Calculated properties

## rhombohedral PbSnSeTe(11-20) slab (R3m, no. 160), 8.8 Å thick layer
DFT (PBE) results
electron affinity χ: 3.81 eV